the dissociation of BH2(OH2)⁺ into BH2 and H2O⁺ in the gas phase was studied in ωB97M-V//ωB97X-D3(BJ) (remark: not checked against measurements), where its dissociation energy at 0 K equals 7.53 eV.

vapor-phase C2F3I splitting into neutral CFI and CF2 fragments (parent molecule: trifluoroiodoethylene) was studied in B2GP-PLYP-D3(BJ)//ωB97X-D3(BJ) (remark: not checked against measurements), where its bond dissociation energy at 0 K equals 3.84 eV.

interstitially incorporated Ir in amorphous Al2O3 (charge 0, mean over cells) was studied in r²SCAN+rVV10 on r²SCAN geometries (remark: not checked against measurements; a learned potential made the glass; a lower path may be missing), where its barrier to migrate 10 Å from its lowest site equals 2.96 eV.

Within RPBE on r²SCAN geometries, silicon replacing tungsten (SiW) in ditungsten carbide (W2C) [No. 162] (remark: not checked against measurements) is found to have a solution energy (against bulk Si and bulk W) of 1.89 eV.

Within r²SCAN+rVV10//rev-vdW-DF2, the dissociation of adsorbed NH2 into adsorbed NH and H on the Co/Si-terminated CoSi(100) surface (remark: not checked against measurements; the energy of spin polarization is rev-vdW-DF2's; the slab's lower magnetic state isn't used) is found to have a reaction energy (each species adsorbed separately) of 0.67 eV.

ZrO2 (Pca2₁) doped with Si at 6.25% of the cation sublattice ((001) film at -2% biaxial strain, one quasi-random Zr30Si2O64 cell, uniform polarization reversal with the polar and spacer layers swapping roles) was studied in r²SCAN+rVV10, where its volume per cation site (at the transition state) equals 32.89 Å³ and its calculated band gap (at the transition state) equals 4.5 eV.

the sixth transition state in the aqueous cleavage of the Si-N bond of Si(NH2)3-NH2 (a cluster model of silicon nitride) by water (helped by H2PO4⁻) (3 further explicit waters, etchant at 1 mol/L, associative path; at this point: Si-O breaks and H transfer) was studied in B3LYP-D4/C-PCM, where its Si-N distance (bond to the leaving group) equals 1.973 Å and its magnitude of the imaginary frequency equals 101 cm-1.

The etch step (*Si)2Si(OH)2 + HF(g) → (*Si)SiF(OH)2 + *SiH (HF breaking the Si-Si back bond; once the site has reacted with 1 H2O) on Si(100)-(2×1), with one H on each dimer atom (1.18 nm² cell) was studied in transition-state theory on ωB97M-V//r²SCAN+rVV10 (remark: r2SCAN+rVV10 missed its lab check on barriers), where its log10 of the rate of crossing the barrier in s⁻¹ (from the gas at 1 Torr, per free site, 25 °C) equals -17.2, its log10 of the rate of crossing the barrier in s⁻¹ (from the gas at 1 Torr, per free site, 250 °C) equals -8.8, its log10 of the rate of crossing the barrier in s⁻¹ (from the gas at 1 Torr, per free site, 600 °C) equals -4.2, its log10 of the rate constant of crossing the barrier in s⁻¹ (from the adsorbed state, 25 °C) equals -13.3, its log10 of the rate constant of crossing the barrier in s⁻¹ (from the adsorbed state, 250 °C) equals -2.3 and its log10 of the rate constant of crossing the barrier in s⁻¹ (from the adsorbed state, 600 °C) equals 3.7.

Within r²SCAN+rVV10, the reaction O-GaMe2* + O3 → O-GaMe(CH2-OOOH)* (oxidant's insertion; following O-H* + GaMe3 → O-GaMe2* + CH4; the grafted Ga is bonded to one O and one OH of the surface) on hydroxylated α-cristobalite SiO2(101) with 4.9 single silanols per nm² (1.63 nm² cell) (remark: not checked against measurements; an electron probably moves on adsorption; the surface has already gained unpaired spins) is found to have an adsorption energy before reaction (negative if bound) of -0.59 eV.

Within ωB97M-V//ωB97X-D3(BJ), the gas-phase ion-pair formation e⁻ + InCl3(OH2) → InCl2(OH2)⁺ + Cl⁻ + e⁻ (remark: not checked against measurements) is found to have a thermochemical threshold energy at 0 K of 7.52 eV.

A vacancy–aluminum defect pair (VN–AlSi) in beta-silicon nitride (charge -1, spin 1/2, on the N site with 3 Si at a mean 1.73 Å, about Cs symmetry, nucleus: N with 3 Si at 1.72 to 1.75 Å, 4.55 Å from the atom with the most spin) was studied in r²SCAN on HSE06 geometries, where its quadrupole coupling eQVzz/h of ¹⁴N equals -2.07 MHz and its net spin on the atom (in its Voronoi cell) equals 0.087 electrons.

Within ωB97M-V//ωB97X-D3(BJ), the gas-phase dissociation Ge(OH)(hfac)⁻ → Ge(OH) + hfac⁻ (hfac: hexafluoroacetylacetonato) (remark: not checked against measurements) is found to have a dissociation energy at 0 K of 2.38 eV.

Within r²SCAN+rVV10, single Pd adatom on a free-standing pristine 1T-HfSe2 monolayer (remark: this method missed its lab check; may not be converged) is found to have an energy relative to the free atom (at the transition state for passing through) of -1.60 eV and an energy relative to bulk Pd (at the transition state for passing through) of 2.84 eV.

an isolated pair of neutral Ca and Fe atoms (lowest electronic state found, head-on collision, by centre-of-mass energy) was studied in scalar-relativistic ωB97M-V (remark: not checked against measurements), where its distance of closest approach (at 1 eV) equals 2.122 Å, its distance of closest approach (at 3 eV) equals 1.700 Å, its distance of closest approach (at 10 eV) equals 1.386 Å, its distance of closest approach (at 30 eV) equals 1.149 Å, its distance of closest approach (at 100 eV) equals 0.896 Å and its distance of closest approach (at 300 eV) equals 0.693 Å.

the reaction SiH3N(CH3)2* → N(CH3)2* + SiH3* on Si-terminated CoSi2(111) was studied in harmonic transition-state theory on r²SCAN+rVV10//rev-vdW-DF2 (remark: the same calculation in rev-vdW-DF2 missed its lab check on barriers; the surface itself rearranges; only an estimate, as no saddle converged), where its log10 of the forward rate constant in s⁻¹ (200 °C) equals 6.0, its log10 of the forward rate constant in s⁻¹ (300 °C) equals 7.2, its log10 of the forward rate constant in s⁻¹ (400 °C) equals 8.1, its log10 of the backward rate constant in s⁻¹ (300 °C, per site at unit coverages) equals 0.7 and its log10 of the reaction probability per collision from the gas (300 °C) equals -1.5.

F_O in amorphous In-Ga-Zn-O (In:Ga:Zn = 2:3:1) (at an O site originally bonded to Ga at 1.87 Å, In at 2.12 Å, In at 2.14 Å, Fermi level at the conduction band minimum, against ½F2 and ½O2) was studied in r2SCAN (remark: a learned potential made the glass; not checked against measurements; one site in one model; in a larger cell the conduction band may take its electrons; includes a lasting rearrangement of the glass), where its formation energy (charge -1) equals -0.41 eV.

Within r²SCAN+rVV10, HF adsorbed on amorphous HfO2 with 6.7 F per nm² (coverage 0.84 per nm², intact) (remark: one small patch, and a learned potential made the glass; the surface is metastable, as it has a lower form; at best metastable, as a reacted form is lower in r2SCAN+rVV10; a bond of the surface opens) is found to have a net Bader charge on the adsorbate of -0.01 e and a vacuum level shift on adsorption of 0.17 eV.

Within rev-vdW-DF2 with HSE06 band edges, oxygen replacing selenium (OSe) in rhombohedral indium monoselenide (on the 3a site with 3 In neighbours at a mean 2.65 Å, with the pure elements as reservoirs) (remark: not checked against measurements) is found to have a formation energy with Fermi level in mid gap of -1.11 eV and a most stable charge with Fermi level in mid gap of 0.00 e.

the reaction Ti(C6H6)* → Ti* + C6H6* on Si-terminated C49-TiSi2(021) (axes a < c < b) was studied in harmonic transition-state theory on r²SCAN+rVV10//rev-vdW-DF2 (remark: the same calculation in rev-vdW-DF2 missed its lab check on barriers; only an estimate, as no saddle converged), where its log10 of the forward rate constant in s⁻¹ (200 °C) equals -10.6, its log10 of the forward rate constant in s⁻¹ (300 °C) equals -6.3, its log10 of the forward rate constant in s⁻¹ (400 °C) equals -3.3 and its log10 of the backward rate constant in s⁻¹ (300 °C, per site at unit coverages) equals 8.4.

the reaction CHNC* + O* → CNC* + OH* on the Co(0001) surface was studied in optB88-vdW//rev-vdW-DF2 (remark: the same calculation in rev-vdW-DF2 missed its lab check), where its activation barrier from the separately adsorbed reactants equals 1.33 eV.

gaseous TiI3 (name: titanium triiodide) was studied in PBE0-D3(BJ)//ωB97X-D3(BJ) (remark: not checked against measurements; probably a little low, as the bonds to iodine come out too short), where its vertical electron affinity equals 2.12 eV and its anion vertical detachment energy equals 2.78 eV.

Within r²SCAN-D4//ωB97X-D3(BJ), gaseous ReS2 (name: rhenium disulfide) (remark: the doublet is spin-contaminated, so the true gap may differ much) is found to have an electronic energy of the doublet relative to the quartet of 0.33 eV.

Within HSE06, the Ta_Mo-V_S defect pair in a free-standing 2H-MoS2 monolayer (remark: a lower bound, as the guest's own compounds aren't counted; not checked against measurements) is found to have a formation energy when neutral (Mo-rich, with Ta from bcc Ta) of 0.90 eV and a formation energy when neutral (S-rich, with Ta from bcc Ta) of -0.56 eV.

breakdown of CH3C(C)NCCHN already adsorbed on Al/Co-terminated CoAl(110) into CH3C(C)NC* and HCN* was studied in rev-vdW-DF2, where its C-C distance in the transition state (breaking bond) equals 1.81 Å, its magnitude of the transition state's imaginary frequency (rigid slab) equals 385 cm-1, its net Bader charge on the adsorbate in the transition state equals -2.72 e and its zero-point correction to the forward barrier equals -0.11 eV.